| crystal | symmetry | case | functional | remark | result |
|---|---|---|---|---|---|
| TiGeO4 | Cmmm | Nb on Ti's site, in the growth that favours it most | r2SCAN with HSE06 band edges | further charges may be stable | defect formation energy with E_F halfway between the VBM and CBM -1.01 eV |
| InAuLa₂Te₅ | Cmc2₁ | 197Au Mössbauer spectrum | r2SCAN+rVV10 | - | Au quadrupole splitting 2.88 mm/s; EFG tensor eigenvalue V_zz for Au 27.0 ×10²¹ V/m²; electric field gradient asymmetry η at the gold nucleus 0.19 |
| PbIrRbH₆ | P3m1 | 193Ir Mössbauer spectrum | r2SCAN | - | Ir quadrupole splitting -1.23 mm/s; EFG tensor eigenvalue V_zz for Ir -7.95 ×10²¹ V/m²; electric field gradient asymmetry η at the iridium nucleus 0.00 |
| Rb2LiMnBr5 | Cmc21 | - | r2SCAN+U+rVV10 | - | Θ_CW -5.7 K |
| LaYFe2Si2 | P4mm | - | r2SCAN+SOC | - | m_orb(Fe) for M ∥ [110] 0.069 Bohr magnetons; m_orb(Fe) for M ∥ [1 1̄ 0] 0.055 Bohr magnetons |
| Au₂PdBa₈N | Cmmm | - | r2SCAN | - | EFG tensor eigenvalue V_zz for Au 5.40 ×10²¹ V/m²; electric field gradient asymmetry η at the gold nucleus 0.48; Au quadrupolar coupling magnitude 71.4 MHz; highest ν_NQR(Au) 37.1 MHz |
| IrMoO6 | P21/c | 193Ir Mössbauer spectrum | r2SCAN | - | Ir quadrupole splitting -0.10 mm/s; EFG tensor eigenvalue V_zz for Ir -0.63 ×10²¹ V/m²; electric field gradient asymmetry η at the iridium nucleus 0.49 |
| OsK₂CsO₄ | I4̄m2 | 189Os Mössbauer spectrum | r2SCAN | - | Os quadrupole coupling constant 46.08 mm/s; EFG tensor eigenvalue V_zz for Os 64.7 ×10²¹ V/m²; electric field gradient asymmetry η at the osmium nucleus 0.39 |
| Co₃B on a 4H-SiC(0001̄) substrate | - | - | r2SCAN | - | interfacial energy 1.69 J m⁻² |
| SrAuF6 | P-1 | - | r2SCAN | - | Au quadrupolar coupling magnitude 295 MHz; highest ν_NQR(Au) 148 MHz |
| RhHgKCl₆ | P3̄1c | - | r2SCAN+rVV10 | - | EFG tensor eigenvalue V_zz for Hg 8.90 ×10²¹ V/m²; electric field gradient asymmetry η at the mercury nucleus 0.00 |
| Bi₂Au₂Ag | P4/mbm | 197Au Mössbauer spectrum | r2SCAN | - | Au quadrupole splitting -0.44 mm/s; EFG tensor eigenvalue V_zz for Au -4.03 ×10²¹ V/m²; electric field gradient asymmetry η at the gold nucleus 0.36 |
| SiC | P3m1 | neutral C vacancy, site 1a at 0 0 0.15, C-rich | r2SCAN | - | unrelaxed defect formation energy 5.38 eV; change in net magnetic moment 0.0 Bohr magnetons |
| GaHgSCl | P3m1 | - | r2SCAN+rVV10 | - | EFG tensor eigenvalue V_zz for Hg 4.85 ×10²¹ V/m²; electric field gradient asymmetry η at the mercury nucleus 0.00; Hg quadrupolar coupling magnitude 45.4 MHz; highest ν_NQR(Hg) 22.7 MHz |
| Np₂BrF₆ | C2/m | - | r2SCAN shifted to the HSE06 gap | - | n(0) 3.73 |
| TiSi₂O₆ | C2/c | - | GW (G₀W₀@r2SCAN) | - | calculated bandgap 6.12 eV |
| CuAgPSe₄ | I4̄ | - | r2SCAN+rVV10 | - | lowest plasmon energy 16.70 eV; width of the energy range where the principal components of Re ε differ in sign 0.00 eV |
| pyrite-type SnO₂ | Pa3̄ | Nb-on-Sn substitution, under the most favorable growth conditions for the defect | r2SCAN with HSE06 band edges | further charges may be stable | defect formation energy at the valence band maximum (q = +1) -2.38 eV; defect formation energy at the valence band maximum (q = 0) 0.18 eV |
| CsMn(CN)3 | Fm-3m | at 300 K | r2SCAN | - | percentage contribution of four-phonon processes to the scattering of heat-carrying phonons 22; coherence contribution to lattice thermal conductivity in percent 9 |
| IrRh₆Ni₅ | Cmmm | 193Ir Mössbauer spectrum | r2SCAN | - | Ir quadrupole splitting -0.63 mm/s; EFG tensor eigenvalue V_zz for Ir -4.00 ×10²¹ V/m²; electric field gradient asymmetry η at the iridium nucleus 0.32 |
| Au₂PdCa₈ | Cm | - | r2SCAN | - | EFG tensor eigenvalue V_zz for Au -17.1 ×10²¹ V/m²; electric field gradient asymmetry η at the gold nucleus 0.42 |
| Cr2CoB2 | P4/mbm | - | r2SCAN+SOC | - | magnetocrystalline anisotropy coefficient -0.33 MJ/m³; E_MCA -0.031 meV per magnetic atom |
| ZnO | F-43m | Cl on O's site, in the growth that favours it most | r2SCAN with HSE06 band edges | further charges may be stable | defect formation energy with E_F halfway between the VBM and CBM -0.38 eV |
| ordered In₀.₅Ga₀.₅F₃ | R3̄ | holes | HSE06+SOC | The holes are so heavy that they may hop rather than move in bands, which the calculation assumes | largest ratio of power factor to scattering time at room temperature 18 ×10¹⁰ W/(m K² s); largest ratio of power factor to scattering time at 600 K 18 ×10¹⁰ W/(m K² s); largest ratio of power factor to scattering time at 900 K 15 ×10¹⁰ W/(m K² s) |
| Ta2NiIr | P4/mmm | - | r2SCAN | - | EFG tensor eigenvalue V_zz for Ir -10.7 ×10²¹ V/m²; electric field gradient asymmetry η at the iridium nucleus 0.00; Ir quadrupolar coupling magnitude 212 MHz; highest ν_NQR(Ir) 106 MHz |
| PtPd₄MgSb | P4/mmm | - | r2SCAN | - | electric field gradient asymmetry η at the palladium nucleus 0.35 |
| PtPdMn₂ | I4/mmm | - | r2SCAN | - | EFG tensor eigenvalue V_zz for Pt 10.7 ×10²¹ V/m²; electric field gradient asymmetry η at the platinum nucleus 0.00 |
| AuMoZr₆ | I4/mmm | - | r2SCAN | - | EFG tensor eigenvalue V_zz for Au 0.87 ×10²¹ V/m²; electric field gradient asymmetry η at the gold nucleus 0.00 |
| Al₂PdNi₉ | P4/mmm | - | r2SCAN+SOC | - | magnetocrystalline anisotropy coefficient -0.33 MJ/m³; E_MCA -0.040 meV per magnetic atom |
| HgSr₂Li₃Sb₄ | P4̄m2 | - | r2SCAN+rVV10 | - | Hg quadrupolar coupling magnitude 10.2 MHz; highest ν_NQR(Hg) 5.09 MHz |
| GaCo₈Fe₄Si₃ | R3̄m | - | r2SCAN+SOC | - | magnetocrystalline anisotropy coefficient -0.011 MJ/m³; E_MCA -0.0011 meV per magnetic atom |
| Zr₀.₆Si₀.₄ glass | - | - | r2SCAN | a learned potential made the glass | Young's modulus 122.217 GPa |